Calculated properties

At the G0W0@ωB97X-D3(BJ)//ωB97X-D3(BJ) level, gaseous AsS2 (name: arsenic disulfide) (remark: not checked against measurements) shows a binding energy of the occupied level numbered 1 from the HOMO, degenerate sets counted once of 9.5 eV, a binding energy of the occupied level numbered 2 from the HOMO, degenerate sets counted once of 10.0 eV, a binding energy of the occupied level numbered 3 from the HOMO, degenerate sets counted once of 10.1 eV, a binding energy of the occupied level numbered 4 from the HOMO, degenerate sets counted once of 11.8 eV, a binding energy of the occupied level numbered 5 from the HOMO, degenerate sets counted once of 12.3 eV and a binding energy of the occupied level numbered 6 from the HOMO, degenerate sets counted once of 12.8 eV. According to r2SCAN+rVV10//rev-vdW-DF2, the reaction ZrHF3* + H* → ZrF3* + H2* on Al-terminated D023-ZrAl3(110) (remark: this method puts whole depositions too far uphill) has a reaction energy with each species adsorbed separately of 1.17 eV. At the RPBE//r2SCAN+rVV10 level, the reaction HF(g) → HF(surface, split or whole) on HF-adsorbed fluorinated m-HfO2(-111) (rearranged, with surface F, 1.5 HF/nm²) (1.31 nm^2 surface supercell) (remark: not checked against measurements; a rebuilt layer, which a real surface needn't reach) shows a coverage-averaged reaction energy, 0 → this coverage of -1.00 eV and an average reaction energy from 0.8 per nm² to this coverage of -1.55 eV. At the RPBE//rev-vdW-DF2 level, the splitting of surface-bound IrF6 into surface-bound IrF5 and F on the Al/Ir-terminated (110) face of IrAl already carrying 3.9 C2H5 adsorbates per square nanometer (cell cross-section 1.02 nm^2) shows an activation energy (E_a) relative to the adsorbed reactant state of 0.03 eV and a transition-state energy referenced to the vapour-phase reactant of -2.49 eV. At the r2SCAN+rVV10 level, the reaction O-Ti(NMe2)3* + H2O → O-Ti(NMe2)2(OH)* + HNMe2 (co-reactant's ligand exchange; following O-H* + Ti(NMe2)4 → O-Ti(NMe2)3* + HNMe2; the grafted Ti is bonded to two O and one OH of the surface) on hydroxylated monoclinic ZrO2(001), with 7.5 bridging OH per nm² (1.07 nm² cell) shows a ΔZPE (adsorbed reactants → transition state) of -0.11 eV, a ZPE correction to the TS energy (relative to separated reactants) of 0.00 eV, a ZPE correction to E_ads (before reaction) of 0.11 eV and a ΔZPE (separated reactants → separated products) of 0.07 eV. At the r2SCAN on HSE06 geometries level, the lanthanum-tungsten pair (La_Zr–W_Hf) in ordered Hf0.5Zr0.5O2 in Pc (polar orthorhombic phase, Hf and Zr in alternate (001) planes, charge -1, spin 1, about C1 symmetry, nucleus: W with 7 O at 1.93 to 2.26 Å, part of the defect and with the most spin) shows a local spin population from Voronoi analysis of 1.453 electrons. According to LAK on r2SCAN geometries, an O atom (bonded to 2 In and 2 Zn; 3.61 Å from the defect) at an O vacancy holding one H (charge -1; as H on metal; the missing O was bonded to 2 In and 1 Zn; nearest metals In at 1.7 Å, Zn at 1.8 Å, In at 2.6 Å, Zn at 2.8 Å and In at 3.0 Å) in amorphous In-Zn mixed oxide with a molar In-to-Zn ratio of 1:5 (remark: such values missed their lab check; a learned potential made the glass; it may ionize in a larger cell; metals trap two of the electrons, and in HSE06 such forms are almost never as stable as charge +1; the sign means little, as η is near 1) has a NQCC C_Q for ¹⁷O of -3.20 MHz. According to binary-encounter-Bethe (BEB) theory on G0W0 levels//ωB97X-D3(BJ), gaseous AsMe2(NEtMe) (name: (ethylmethylamino)dimethylarsine) (remark: not checked against measurements) has an electron-impact ionisation rate coefficient for Maxwellian electrons at kT = 2 eV of 8.1e-16 m³/s, an electron-impact ionisation rate coefficient for Maxwellian electrons at kT = 3 eV of 5.6e-15 m³/s, an electron-impact ionisation rate coefficient for Maxwellian electrons at kT = 5 eV of 3.3e-14 m³/s and an electron-impact ionisation rate coefficient for Maxwellian electrons at kT = 10 eV of 1.6e-13 m³/s. At the HISS level, C on N's site with added H near the interface of pseudomorphic Al0.25Ga0.75N on GaN(0001) (at a depth of 4.2 Å in GaN, measured from interface 1 between its Ga face (0001) and Al0.25Ga0.75N) (remark: one site in one model; not checked against measurements) shows an energy required to remove the H atom to a free neutral atom at fixed defect charge 0 of 3.45 eV, a binding energy relative to an isolated H atom (positive if bound) with the Fermi level at the valence band maximum of GaN of 3.03 eV, an energy gain on capture of a neutral H atom from vacuum (Fermi level at the centre of the GaN gap, positive if exothermic) of 2.54 eV and a H binding energy relative to the gas-phase atom (positive when bound, electron chemical potential at the GaN CBM) of 0.51 eV. At the r²SCAN level, La on Ti's site in tetragonal BaTiO3 in P4mm (remark: the perfect host is probably unstable at 0 K) shows a Bader charge on La for defect charge state q = +1 of 2.06 e. At the LAK on r2SCAN geometries level, an O atom (bonded to 3 Ga; 3.19 Å from the defect) at interstitial H (charge +1; as a hydroxyl; nearest metals Ga at 2.3 Å, Ga at 2.5 Å, Ga at 2.6 Å, Ga at 2.7 Å and Ga at 2.9 Å) in amorphous In-Ga mixed oxide with a molar In-to-Ga ratio of 1:5 (remark: such values missed their lab check; a learned potential made the glass) shows a NQCC C_Q for ¹⁷O of 4.69 MHz. According to r²SCAN, erbium incorporated on the aluminum sublattice (Er_Al) in rhombohedral lanthanum aluminum oxide has a shortest Er–O separation, defect charge +1 of 2.09 Å, an off-center displacement of Er (charge state +1) of 0.03 Å, a shortest Er–O separation, defect charge 0 of 2.10 Å and an off-center displacement of Er (charge state 0) of 0.00 Å. At the r2SCAN-D4//ωB97X-D3(BJ) level, the gas-phase dissociative electron attachment e⁻ + NbPhF4 → NbF4 + Ph⁻ (remark: not checked against measurements) shows a thermodynamic threshold (T = 0 K) of 1.95 eV. According to r²SCAN, Ag_i in amorphous ZrSiO4 (charge state +1, averaged over cells) (remark: a learned potential made the glass) has a Bader charge of Ag at the migration saddle point of 0.65 e, a M_tot at the migration TS of 0.0 μ_B, a NN distance of Ag (migration transition state, TS) of 2.19 Å and a saddle-point strain energy of the amorphous network during migration of 0.86 eV. According to r²SCAN, a Zn atom (bonded to 4 O; to 5 O without the defect; 3.68 Å from the defect) at an O vacancy holding one H (charge -1; as H on metal; the missing O was bonded to 1 Ga and 3 Zn; nearest metals Ga at 1.8 Å, Zn at 2.1 Å, Zn at 2.2 Å, Zn at 2.8 Å and Zn at 3.2 Å) in amorphous Ga-Zn oxide (Ga:Zn = 1:2) (remark: such values missed their lab check; a learned potential made the glass; metals trap two of the electrons, and in HSE06 such forms are almost never as stable as charge +1) has a ⁶⁷Zn quadrupolar coupling constant C_Q of -13.9 MHz and an asymmetry η_Q of the quadrupole coupling tensor of 0.36. According to ωB97M-V//ωB97X-D3(BJ), the homogeneous gas reaction RhH(CO)4 + CF3 → Rh(CO)4 + CHF3 (abstraction route) (remark: this method missed its lab check on activation energies) has a ΔH‡(298 K) relative to separated reactants on the doublet surface of -3.5 kJ mol⁻¹. According to ωB97X-D3(BJ), an intermediate of the gas-phase silylation Ni(CH2CHCH2)Cp + Si2Cl6 → Ni(SiCl3)Cp + SiCl3CH2CHCH2 (singlet, Ni–C not yet broken, Ni–Si already formed, no other reacting bond present) has a Ni–C distance (bond broken in the reaction) of 1.97 Å, a MBO of the Ni–C bond that breaks in the reaction of 0.92, a length of the Si-Si bond cleaved in the reaction of 3.22 Å, a Mayer bond index of the scissile Si–Si bond of 0.12, a Ni-Si bond distance (bond that forms during the reaction) of 2.19 Å and a nickel-silicon bond order from Mayer analysis for the bond that the reaction forms of 0.80. At the r2SCAN+rVV10//rev-vdW-DF2 level, the elementary step AlH(CH3)2* → Al(CH3)2* + H* on the Al-terminated (110) surface of Al3Ti at a preadsorbed Al coverage of 17.1 nm⁻² (cell cross-section 1.4 nm^2) (remark: this method puts whole depositions too far uphill) shows a reaction energy with each species adsorbed separately of 0.10 eV. According to RPBE, Re diffusion along the Σ5 (310)[001] symmetric tilt grain boundary in bcc Mo (remark: the same calculation in r2SCAN missed its lab check) has a relative energy of substitutional Re, referenced to the most stable Re state there of 0.00 eV and a ΔE of the Re interstitial or interstitialcy vs. the most stable Re configuration there of 1.80 eV. At the r2SCAN+rVV10 level, an Al atom (in C4H10AlO; bonded to O and C, and to 2 O of the surface) of the adsorbed product of the step O-H* + AlMe2(OiPr) → O-AlMe(OiPr)* + CH4 on hydroxylated wurtzite ZnO(0001) surface with 5.6 OH per nm² in bridge sites (coverage = 0.92/nm2) (remark: the slab has an unscreened polarization field; the product may have lower forms) shows an interatomic distance between bonded Al and O atoms of 1.87 Å, an interatomic distance between bonded Al and C atoms of 1.96 Å, a min. Al-O bond length (to surface) of 1.74 Å, a d_max(Al–O_surf) of 1.78 Å and a Δz above the uppermost heavy atom of the adsorbate-free surface of 1.2 Å. According to HSE06 + one-dimensional multiphonon theory, Sn on Ga's site next to a vacancy of In in InGaZnO4 in P2/m (with its cations ordered, on the In site with 6 O neighbours at a mean 2.19 Å, net spin 2 μB at charge 0 and 1 μB at charge -1) (remark: one charge is never the lowest (negative U); the same atoms are lower as another defect; the carrier changes its orbital on the way; from an extrapolated curve; such values missed their lab check badly, and real capture can be far faster) has an electron trapping cross-section at 300 K, direct multiphonon mechanism, trap charge 0 before capture of 1.4e-17 cm², an electron trapping cross-section at 150 K, direct multiphonon mechanism, trap charge 0 before capture of 5.6e-18 cm², an electron trapping cross-section at 450 K, direct multiphonon mechanism, trap charge 0 before capture of 2.5e-17 cm², an electron trapping coefficient at 300 K via direct multiphonon emission, trap charge state 0 prior to capture of 3.2e-10 cm³/s and an apparent activation energy for thermally activated electron capture, from σ_n(T) near 300 K, capture at charge 0 of 0.04 eV. According to harmonic transition-state theory on RPBE//rev-vdW-DF2, the reaction NH2* + O* → NH* + OH* on Si/Ti-terminated Ti5Si3(0001) (remark: the program warned about an electronic state; an adsorbed atom has sunk below the surface; a much lower path may exist) has a log10(k_f/s⁻¹) at 200 °C, per site at unit coverages of -10.5, a log10(k_f/s⁻¹) at 300 °C, per site at unit coverages of -6.5 and a log10(k_f/s⁻¹) at 400 °C, per site at unit coverages of -3.6. According to PBEsol on HSE06 geometries, the hafnium-sulfur pair (Hf_Si–S_O) in alpha-quartz silicon dioxide in P3221 (charge +3, spin 1/2, about C1 symmetry, nucleus: S with 1 O at 1.58 Å and 1 Si at 2.34 Å, part of the defect and with the most spin) has a local spin population from Voronoi analysis of 0.666 electrons. At the HSE06 level, S on N's site next to interstitial H in wurtzite GaN in P63mc (in its lowest form at each charge) (remark: the pair may not be bound; not checked against measurements) shows a lowest eigenvalue of the elastic dipole tensor in charge state +2, with the Fermi level at the VBM (positive for lattice expansion) of 18.5 eV, an elastic dipole P_mid (intermediate eigenvalue, positive for outward expansion of the crystal), charge +2, E_F = VBM of 21.7 eV and a P_1 in the +2 charge state for E_F = E_v (elastic dipole principal values ordered P_1 ≥ P_2 ≥ P_3, positive for dilatation of the crystal) of 24.8 eV.